Simulation summary

formula & space group & system & functional & remark & reciprocal of the direction-averaged inverse hole effective mass [m_e] \\
\hline
TeSO4 & C2/c & at 4 GPa & rev-vdW-DF2 & doubtful & 2.664 \\
Ag1 Cl1 H2 O1 & Pmma & (001) in-plane biaxial strain of -1% & PBEsol & doubtful & 0.995 \\